BiMgO(AsO4) [#2]; r²SCAN; ε∞: 3.83; ε_ion: 8.77; optical index n: 1.96; refractive index anisotropy (Δn): 0.152; reflectivity below the band gap: 0.105; electronic polarizability: 12.3 Å³ per formula unit
Sr3ScCrO6 [#167], 600 K; r²SCAN+U; median vg (heat carriers, highest-κ direction): 3.1 km s⁻¹; median τph (heat carriers, highest-κ direction): 1.3 ps
LiSr3As2H [Pnma]; r²SCAN; vibrational Helmholtz free energy at 50 K: 46 meV/atom; vibrational Helmholtz free energy at 100 K: 42 meV/atom; vibrational Helmholtz free energy at 200 K: 22 meV/atom; vibrational Helmholtz free energy at 298 K: -6 meV/atom; vibrational Helmholtz free energy at 600 K: -134 meV/atom; vibrational Helmholtz free energy at 1000 K: -361 meV/atom
Bi2CuF12 [P-1]; r²SCAN+rVV10; avg. on-site spring constant k of Bi: 603 N/m; avg. on-site spring constant k of Cu: 227 N/m; avg. on-site spring constant k of F: 129 N/m
ZnInAlTeSe3 [P1]; r²SCAN+rVV10 and r²SCAN; wavenumber of the most intense Raman band: 130 cm^-1; strongest Raman peak area as % of total spectral area: 52; absolute Raman efficiency of the dominant peak: 5000 ×10⁻⁹ per cm per sr; summed Raman efficiency ΣS_i (all peaks): 9700 ×10⁻⁹ per cm per sr; mean ε∞: 6.83
Pd(AsF6)2 [#2]; r²SCAN+rVV10; vibrational Helmholtz free energy at 50 K: 64 meV/atom; vibrational Helmholtz free energy at 100 K: 61 meV/atom; vibrational Helmholtz free energy at 200 K: 49 meV/atom; vibrational Helmholtz free energy at 298 K: 29 meV/atom; vibrational Helmholtz free energy at 600 K: -67 meV/atom; vibrational Helmholtz free energy at 1000 K: -251 meV/atom
gadolinium orthoniobate (GdNbO4) [#13]; r²SCAN; rms displacement u_rms of Gd along [100] at T = 298 K: 0.063 angstrom; rms displacement of Gd along the b axis at 298 K: 0.064 angstrom; √⟨u_c²⟩ of Gd at 298 K: 0.063 angstrom; rms displacement u_rms of Nb along [100] at T = 298 K: 0.059 angstrom; rms displacement of Nb along the b axis at 298 K: 0.063 angstrom; √⟨u_c²⟩ of Nb at 298 K: 0.056 angstrom
AgTaWO6 [#146]; r²SCAN; stiffness coefficient c15: 11.2 GPa
Al2AsP [#122]; r²SCAN; rms atomic displacement of aluminum per Cartesian direction at 0 K: 0.051 angstrom; rms atomic displacement of arsenic per Cartesian direction at 0 K: 0.040 angstrom; rms atomic displacement of phosphorus per Cartesian direction at 0 K: 0.048 angstrom
Mn2HfWO8 [#65]; r²SCAN+U; rms displacement u_rms of W along [100] at T = 298 K: 0.061 angstrom; rms displacement of W along the b axis at 298 K: 0.067 angstrom; √⟨u_c²⟩ of W at 298 K: 0.049 angstrom; rms displacement u_rms of O along [100] at T = 298 K: 0.079 angstrom; rms displacement of O along the b axis at 298 K: 0.087 angstrom; √⟨u_c²⟩ of O at 298 K: 0.068 angstrom
kyanite (Al2SiO5) [#2]; r²SCAN; wavenumber of the most intense Raman band: 488 cm^-1; strongest Raman peak area as % of total spectral area: 12; absolute Raman efficiency of the dominant peak: 5.2 ×10⁻⁹ per cm per sr; summed Raman efficiency ΣS_i (all peaks): 43 ×10⁻⁹ per cm per sr; mean ε∞: 2.92
potassium metaantimonate (KSbO3) [#227], 300 K; r²SCAN; median mean free path of heat carriers: 8.6 nm; median vg (heat carriers): 2.7 km s⁻¹; median heat-carrier lifetime: 2.8 ps
ZnFeCrO4 spinel [#74]; r²SCAN+U; rms atomic displacement of zinc per Cartesian direction at 298 K: 0.072 angstrom; rms atomic displacement of iron per Cartesian direction at 298 K: 0.067 angstrom; rms atomic displacement of chromium per Cartesian direction at 298 K: 0.057 angstrom; rms atomic displacement of oxygen per Cartesian direction at 298 K: 0.068 angstrom
Ti3W(PO4)6 [R3]; r²SCAN; rms atomic displacement of titanium per Cartesian direction at 0 K: 0.039 angstrom; rms atomic displacement of tungsten per Cartesian direction at 0 K: 0.027 angstrom; rms atomic displacement of phosphorus per Cartesian direction at 0 K: 0.040 angstrom; rms atomic displacement of oxygen per Cartesian direction at 0 K: 0.062 angstrom
CaLa2S4 [I-42d]; HSE06; ε∞: 6.30; optical index n: 2.51; refractive index anisotropy (Δn): 0.011; reflectivity below the band gap: 0.185; electronic polarizability: 25.2 Å³ per formula unit; vs lab value: CaLa2S4 (I-43d): refractive index 2.6 (single crystal, long-wavelength electronic limit n_inf, extrapolated)
U2(C2O4)F6·2H2O [#15], 300 K; r²SCAN+U; phonon frequency at 50% of cumulative κ_lat (grain size 100 nm): 44 cm^-1; phonon frequency at 90% of cumulative κ_lat (grain size 100 nm): 129 cm^-1
GaS2 [#2], holes; r²SCAN with spin–orbit coupling (remark: The undoped crystal's own electrons and holes change the coefficient by 10 μV/K or more up to 10¹⁸ per cm³ at 900 K, and the second set's often at heavier doping and lower temperature too. Those values hang on the gap, and on giving electrons and holes the same relaxation time. r2SCAN usually makes a gap too narrow. HSE06 gives these bands a gap of 2.16 eV); Seebeck coefficient (1e+18 cm⁻³ doping, 900 K): 774 μV K⁻¹; Seebeck coefficient (1e+19 cm⁻³ doping, 900 K): 601 μV K⁻¹; Seebeck coefficient (1e+20 cm⁻³ doping, 900 K): 403 μV K⁻¹; Seebeck coefficient (1e+21 cm⁻³ doping, 900 K): 203 μV K⁻¹
LHO (La2Hf2O7) [#36], holes; r²SCAN with spin–orbit coupling (remark: The holes are so heavy that they may hop rather than move in bands, which the calculation assumes); Seebeck coefficient (1e+18 cm⁻³ doping, 300 K): 711 μV K⁻¹; Seebeck coefficient (1e+19 cm⁻³ doping, 300 K): 513 μV K⁻¹; Seebeck coefficient (1e+20 cm⁻³ doping, 300 K): 317 μV K⁻¹; Seebeck coefficient (1e+21 cm⁻³ doping, 300 K): 144 μV K⁻¹
FeSi-type osmium monosilicide [#198]; r²SCAN; highest phonon frequency ω_max: 518 cm^-1; maximum longitudinal phonon frequency at the Gamma point: 506 cm^-1; average phonon frequency ⟨ω⟩: 259 cm^-1; Debye temperature ΘD based on the mean phonon frequency ⟨ω⟩: 497 K; largest phonon DOS gap: 77 cm^-1; zero-point energy: 48.2 meV/atom
SrRuO4 [I41/a]; r²SCAN; rms atomic displacement of strontium per Cartesian direction at 298 K: 0.097 angstrom; rms atomic displacement of ruthenium per Cartesian direction at 298 K: 0.097 angstrom; rms atomic displacement of oxygen per Cartesian direction at 298 K: 0.122 angstrom
Sr2SnN2 [#64], 300 K; r²SCAN (remark: metallic, and in good metals electrons carry most of the heat; the lattice part leaves out scattering by electrons, so may be too high); phonon thermal conductivity: 3.7 W/m-K; phonon thermal conductivity of the isotopically pure crystal: 3.7 W/m-K; lattice thermal conductivity including grain-boundary scattering (100 nm grains): 2.5 W/m-K; lattice thermal diffusivity: 2.0 mm²/s; constant-volume volumetric heat capacity ρc_v: 1.81 MJ/(m³ K); heat-capacity-weighted anharmonic linewidth (% of frequency): 1.9
CuPS3 [#12]; r²SCAN (remark: without LO-TO splitting); highest-frequency Γ mode without LO–TO splitting: 571 cm^-1
demicheleite-(I) (BiSI) [Pnma]; r²SCAN+rVV10; avg. on-site spring constant k of Bi: 101 N/m; avg. on-site spring constant k of S: 109 N/m; avg. on-site spring constant k of I: 45 N/m
SrLaFeSnO6 [#7], 300 K; r²SCAN+U; size of cubic forces relative to harmonic forces in per cent for classical thermal motion: 15; four-phonon percentage of the total scattering rate of heat-carrying phonons: 6; wave-like tunneling share of κL in percent: 13